Simulation summary

When a neutral Ni-on-Ru antisite (next to 1 Ni, 5 Ru and 7 Ta) in Ta5Ru6Ni (space group Immm) (24-atom cell) is calculated with DFT-r2SCAN, the average displacement of first-nearest-neighbor atoms away from the defect site is -0.027 Å and the largest atomic shift in the host crystal is 0.114 Å.
We ran vdW-DF-cx on the (100) surface of YInO3 (space group Pnma) (5.8 Å film) and found that its ionization potential (IP) is 5.75 eV.
When monoclinic Zn2Cd3MgTe5S (space group Cm) is calculated with DFT-r2SCAN, the cell volume per atom is 30.9 Å³ per atom.
We ran PBEsol+SOC on the (010) surface of Mn2ZrWO8 (space group Cmmm) (3.5 Å film) (remark: not the ground state) and found that its ionization potential (IP) is 7.04 eV.